Simulation summary

Within rev-vdW-DF2, the reaction Ru(Me-amd)2(CO)2* + O* → Ru(Me-amd)2(CO)* + CO2* on Ru(10-11) (Me-amd: N,N'-dimethylacetamidinate) (remark: this method missed its lab check; only an estimate, as no saddle converged) is found to have a ΔE‡ from the separately adsorbed reactants of 1.68 eV.
the reaction CuI* + Al* → AlI* + Cu* on Cu(111) was studied in RPBE//rev-vdW-DF2 (remark: close to its periodic image, so may depend on the cell's size; a lower minimum lies just before the saddle; the top lies below the separated reactants or products), where its ΔE‡ from the separately adsorbed reactants equals -0.22 eV.
the reaction N(CH3)2* + N2H4* → HN(CH3)2* + NH2NH* on Mo/N-terminated β-Mo2N(001) was studied in r²SCAN+rVV10//rev-vdW-DF2 (remark: the same calculation in rev-vdW-DF2 missed its lab check; a lower minimum lies just before the saddle; the top lies below the separated reactants or products), where its ΔE‡ from the separately adsorbed reactants equals -0.23 eV.
the reaction CoCl* + H* → Co* + HCl* on Si-terminated CoSi2(111) precovered with 8.1 Cl per nm² (cell cross-section 1.12 nm^2) was studied in RPBE//rev-vdW-DF2 (remark: the layer rearranges into a higher form than its reference, and a lower one may exist; the surface itself rearranges; only an estimate, as no saddle converged), where its ΔE‡ from the separately adsorbed reactants equals 0.88 eV.
the reaction MoO2Br2* + Si* → MoO2Br* + SiBr* on Si-terminated hexagonal MoSi2(10-11) was studied in rev-vdW-DF2 (remark: this method missed its lab check), where its ΔE‡ from the separately adsorbed reactants equals 0.83 eV.
H abstraction from NH₃* by Me-amd* yielding NH₂* and HMe-amd* on the (111) surface of iridium (HMe-amd: N,N'-dimethylacetamidine, Me-amd: N,N'-dimethylacetamidinate) was studied in RPBE//rev-vdW-DF2, where its ΔE‡ from the separately adsorbed reactants equals 1.29 eV.
Within optB88-vdW//rev-vdW-DF2, the reaction Al(N(CH3)2)3* + TiF4* → Al(N(CH3)2)3F* + TiF3* on Al-terminated Al3Ti(110) (remark: the same calculation in rev-vdW-DF2 missed its lab check; only an estimate, as no saddle converged) is found to have a ΔE‡ from the separately adsorbed reactants of 1.31 eV.
Within optB88-vdW//rev-vdW-DF2, the reaction Rh(acac)(cod)* + O* → Rh(cyclo[CCH2CH2CHCHCH2CH2CH])(acac)* + OH* on Rh(211) (acac: acetylacetonate, cod: 1,5-cyclooctadiene) (remark: the same calculation in rev-vdW-DF2 missed its lab check) is found to have a ΔE‡ from the separately adsorbed reactants of 1.10 eV.
the HCOOH + I → HCOO + HI reaction with all species adsorbed on Mo(321) was studied in rev-vdW-DF2 (remark: this method missed its lab check), where its ΔE‡ from the separately adsorbed reactants equals 1.25 eV.
Within r²SCAN+rVV10//rev-vdW-DF2, the reaction RhCl* + H* → Rh* + HCl* on Si-terminated MnP-type RhSi(011) (axes b < a < c) (remark: the same calculation in rev-vdW-DF2 missed its lab check) is found to have a ΔE‡ from the separately adsorbed reactants of 1.59 eV.
the conversion of Ti(CH₃)₂* + H* to Ti(CH₃)* + CH₄* on the Si termination of C49-TiSi₂(021) (cell axes a < c < b) was studied in RPBE//rev-vdW-DF2 (remark: a bond is so stretched that an adsorbate may be little more than its pieces; the barrier may be far too high, as the path may not begin at the reactant's lowest pose; the path may not begin at the reactant's pose), where its ΔE‡ from the separately adsorbed reactants equals 1.09 eV.
the reaction NH* + O* → OH* + N* on Al-terminated θ-CuAl2(001) was studied in rev-vdW-DF2 (remark: this method missed its lab check), where its ΔE‡ from the separately adsorbed reactants equals 1.92 eV.
Within rev-vdW-DF2, the reaction Co(acac)2* + H* → Co(acac)* + Hacac* on Co/Si-terminated CoSi(100) (Hacac: acetylacetone (enol), acac: acetylacetonate) (remark: this method missed its lab check; DFT didn't follow the whole path) is found to have a ΔE‡ from the separately adsorbed reactants of 1.42 eV.
the step NbI₂* + H* → NbI* + HI* on NbSi₂(101̄2) with Si termination was studied in RPBE//rev-vdW-DF2 (remark: the surface itself rearranges; a lower path, on which other bonds change too, may exist), where its ΔE‡ from the separately adsorbed reactants equals 2.02 eV.
Within RPBE//rev-vdW-DF2, the HCOOH + O → HCOO + OH reaction with all species adsorbed on W(110) is found to have a ΔE‡ from the separately adsorbed reactants of 0.47 eV.
Within optB88-vdW//rev-vdW-DF2, the reaction WF6* + SiI3* → WF5* + SiFI3* on Si-terminated tetragonal WSi2(112) (remark: the same calculation in rev-vdW-DF2 missed its lab check; DFT didn't follow the whole path; further bonds break past the saddle) is found to have a ΔE‡ from the separately adsorbed reactants of 0.85 eV.
the surface reaction HCl* + O* → OH* + Cl* on the Si-terminated NiSi₂(111) surface was studied in r²SCAN+rVV10//rev-vdW-DF2 (remark: the same calculation in rev-vdW-DF2 missed its lab check; the path may rise further; only an estimate, as no saddle converged), where its ΔE‡ from the separately adsorbed reactants equals 0.09 eV.
Within RPBE//rev-vdW-DF2, the CHNC(CH₃)NC + O → CNC(CH₃)NC + OH reaction with all species adsorbed on Co(0001) is found to have a ΔE‡ from the separately adsorbed reactants of 1.00 eV.
Within rev-vdW-DF2, the surface step TaBr₅* + Al* ⟶ TaBr₄* + AlBr* on Al₃Ta(110) terminated by Al (remark: this method missed its lab check; the saddle has no imaginary mode on a rigid slab; a lower path, on which other bonds change too, may exist; further bonds break past the saddle) is found to have a ΔE‡ from the separately adsorbed reactants of 0.57 eV.
Within rev-vdW-DF2, the reaction Ta((CH3)3CN)(N(CH3)2)3(NH)* + H* → Ta((CH3)3CN)(N(CH3)2)2(NH)* + HN(CH3)2* on N-terminated ε-TaN(10-11) (remark: this method missed its lab check; a much lower path may exist) is found to have a ΔE‡ from the separately adsorbed reactants of 2.53 eV.
the ALD surface step Ti(CH₃)₂Cl₂* + H* → Ti(CH₃)Cl₂* + CH₄* on the Al-terminated γ-TiAl(110) slab was studied in RPBE//rev-vdW-DF2, where its ΔE‡ from the separately adsorbed reactants equals 1.45 eV.
the reaction NiCp(NO)* + H* → Ni(NO)* + CpH* on Ni-terminated δ-Ni2Si(100) (axes b < a < c) was studied in rev-vdW-DF2 (remark: this method missed its lab check; the saddle is only one stage's, and another may be higher; DFT didn't follow the whole path), where its ΔE‡ from the separately adsorbed reactants equals 0.57 eV.
Within RPBE//rev-vdW-DF2, the elementary step Ti(NH)Br₂* + H* → Ti(NH)Br* + HBr* on N/Ti-terminated TiN(100) (remark: freeing the products takes more than this barrier; only an estimate, as no saddle converged; a reactant or product has no intact minimum) is found to have a ΔE‡ from the separately adsorbed reactants of 2.27 eV.
Within RPBE//rev-vdW-DF2, the reaction CHCHCHCHC* + O* → CHCCHCHC* + OH* on Ni(111) (remark: a much lower path may exist) is found to have a ΔE‡ from the separately adsorbed reactants of 1.45 eV.